Calculations on CoZrBr6 (No. 15) with r2SCAN+U+rVV10 shifted to the HSE06 gap yield a direct optical absorption onset E_onset at 1 μm⁻¹ of 3.59 eV, a calculated blueshift of the absorption onset from the bandgap of 0.09 eV, a direct optical absorption onset E_onset at 10 μm⁻¹ of 3.79 eV, a direct-transition absorption coefficient α(589 nm) of 0.00 per μm and a theoretical maximum power conversion efficiency of a 0.5 μm thick solar cell from direct absorption of 0.9 %. With r2SCAN+rVV10 shifted to the HSE06 gap, we obtain for C2H8CdCl3N (No. 14) a direct optical absorption onset E_onset at 1 μm⁻¹ of 6.00 eV, a calculated blueshift of the absorption onset from the bandgap of 0.37 eV, a direct optical absorption onset E_onset at 10 μm⁻¹ of 6.28 eV, a direct-transition absorption coefficient α(589 nm) of 0.00 per μm and a theoretical maximum power conversion efficiency of a 0.5 μm thick solar cell from direct absorption of 0.0 %. Calculations on Gd2S3-type Y2O3 (Pnma) with r2SCAN shifted to the HSE06 gap yield a direct optical absorption onset E_onset at 1 μm⁻¹ of 4.98 eV, a calculated blueshift of the absorption onset from the bandgap of 0.70 eV, a direct optical absorption onset E_onset at 10 μm⁻¹ of 5.73 eV, a direct-transition absorption coefficient α(589 nm) of 0.00 per μm and a theoretical maximum power conversion efficiency of a 0.5 μm thick solar cell from direct absorption of 0.0 %. Calculations on Cs2RbPaS4 (P2/m) with r2SCAN+rVV10 shifted to the HSE06 gap yield a direct optical absorption onset E_onset at 1 μm⁻¹ of 3.01 eV, a calculated blueshift of the absorption onset from the bandgap of 0.29 eV, a direct optical absorption onset E_onset at 10 μm⁻¹ of 3.39 eV, a direct-transition absorption coefficient α(589 nm) of 0.00 per μm and a theoretical maximum power conversion efficiency of a 0.5 μm thick solar cell from direct absorption of 4.2 %. Calculations on BaP2TeO8 (No. 12) with r2SCAN shifted to the HSE06 gap yield a direct optical absorption onset E_onset at 1 μm⁻¹ of 4.28 eV, a calculated blueshift of the absorption onset from the bandgap of 0.08 eV, a direct optical absorption onset E_onset at 10 μm⁻¹ of 4.29 eV, a direct-transition absorption coefficient α(589 nm) of 0.00 per μm and a theoretical maximum power conversion efficiency of a 0.5 μm thick solar cell from direct absorption of 0.0 %. With r2SCAN+rVV10 shifted to the HSE06 gap, we obtain for ZrBr2Cl2 (P2/c) a direct optical absorption onset E_onset at 1 μm⁻¹ of 4.21 eV, a calculated blueshift of the absorption onset from the bandgap of 0.15 eV, a direct optical absorption onset E_onset at 10 μm⁻¹ of 4.50 eV, a direct-transition absorption coefficient α(589 nm) of 0.00 per μm and a theoretical maximum power conversion efficiency of a 0.5 μm thick solar cell from direct absorption of 0.0 %. With r2SCAN shifted to the HSE06 gap, we obtain for Li2UZrO6 (No. 146) a direct optical absorption onset E_onset at 1 μm⁻¹ of 3.97 eV, a calculated blueshift of the absorption onset from the bandgap of 0.07 eV, a direct optical absorption onset E_onset at 10 μm⁻¹ of 4.75 eV, a direct-transition absorption coefficient α(589 nm) of 0.00 per μm and a theoretical maximum power conversion efficiency of a 0.5 μm thick solar cell from direct absorption of 0.0 %. With r2SCAN shifted to the HSE06 gap + SOC, we obtain for Bi3Zn2Ta3O14 (No. 166) a direct optical absorption onset E_onset at 1 μm⁻¹ of 3.28 eV, a calculated blueshift of the absorption onset from the bandgap of 0.25 eV, a direct optical absorption onset E_onset at 10 μm⁻¹ of 3.69 eV, a direct-transition absorption coefficient α(589 nm) of 0.00 per μm and a theoretical maximum power conversion efficiency of a 0.5 μm thick solar cell from direct absorption of 2.4 %. Calculations on CoMnIO6 (No. 163) with r2SCAN+U shifted to the HSE06 gap yield a direct optical absorption onset E_onset at 1 μm⁻¹ of 3.56 eV, a calculated blueshift of the absorption onset from the bandgap of 0.20 eV, a direct optical absorption onset E_onset at 10 μm⁻¹ of 3.60 eV, a direct-transition absorption coefficient α(589 nm) of 0.00 per μm and a theoretical maximum power conversion efficiency of a 0.5 μm thick solar cell from direct absorption of 1.1 %. Calculations on KHg5Cl11 (C2/m) with r2SCAN+rVV10 shifted to the HSE06 gap yield a direct optical absorption onset E_onset at 1 μm⁻¹ of 4.30 eV, a calculated blueshift of the absorption onset from the bandgap of 0.42 eV, a direct optical absorption onset E_onset at 10 μm⁻¹ of 4.97 eV, a direct-transition absorption coefficient α(589 nm) of 0.00 per μm and a theoretical maximum power conversion efficiency of a 0.5 μm thick solar cell from direct absorption of 0.0 %. Calculations on Be2As2O7 (C2/c) with r2SCAN shifted to the HSE06 gap yield a direct optical absorption onset E_onset at 1 μm⁻¹ of 6.12 eV, a calculated blueshift of the absorption onset from the bandgap of 0.24 eV, a direct optical absorption onset E_onset at 10 μm⁻¹ of 6.78 eV, a direct-transition absorption coefficient α(589 nm) of 0.00 per μm and a theoretical maximum power conversion efficiency of a 0.5 μm thick solar cell from direct absorption of 0.0 %. Calculations on KYb(C2O4)2·4H2O (No. 15) with r2SCAN+rVV10 shifted to the HSE06 gap yield a direct optical absorption onset E_onset at 1 μm⁻¹ of 4.82 eV, a calculated blueshift of the absorption onset from the bandgap of 0.20 eV, a direct optical absorption onset E_onset at 10 μm⁻¹ of 5.36 eV, a direct-transition absorption coefficient α(589 nm) of 0.00 per μm and a theoretical maximum power conversion efficiency of a 0.5 μm thick solar cell from direct absorption of 0.0 %. Calculations on K3La2BiS6 (No. 12) with r2SCAN+rVV10 shifted to the HSE06 gap yield a direct optical absorption onset E_onset at 1 μm⁻¹ of 3.79 eV, a calculated blueshift of the absorption onset from the bandgap of 0.18 eV, a direct optical absorption onset E_onset at 10 μm⁻¹ of 3.96 eV, a direct-transition absorption coefficient α(589 nm) of 0.00 per μm and a theoretical maximum power conversion efficiency of a 0.5 μm thick solar cell from direct absorption of 0.3 %. Calculations on La2Ta2O7F2 (No. 12) with r2SCAN shifted to the HSE06 gap yield a direct optical absorption onset E_onset at 1 μm⁻¹ of 5.10 eV, a calculated blueshift of the absorption onset from the bandgap of 0.44 eV, a direct optical absorption onset E_onset at 10 μm⁻¹ of 5.26 eV, a direct-transition absorption coefficient α(589 nm) of 0.00 per μm and a theoretical maximum power conversion efficiency of a 0.5 μm thick solar cell from direct absorption of 0.0 %. With r2SCAN+U shifted to the HSE06 gap, we obtain for RbTl2UBr6 (No. 146) a direct optical absorption onset E_onset at 1 μm⁻¹ of 3.09 eV, a calculated blueshift of the absorption onset from the bandgap of 0.03 eV, a direct optical absorption onset E_onset at 10 μm⁻¹ of 3.54 eV, a direct-transition absorption coefficient α(589 nm) of 0.00 per μm and a theoretical maximum power conversion efficiency of a 0.5 μm thick solar cell from direct absorption of 3.4 %. With r2SCAN+U shifted to the HSE06 gap, we obtain for Li4MnCr3O8 (No. 12) a direct optical absorption onset E_onset at 1 μm⁻¹ of 3.02 eV, a calculated blueshift of the absorption onset from the bandgap of 0.02 eV, a direct optical absorption onset E_onset at 10 μm⁻¹ of 5.20 eV, a direct-transition absorption coefficient α(589 nm) of 0.00 per μm and a theoretical maximum power conversion efficiency of a 0.5 μm thick solar cell from direct absorption of 3.5 %.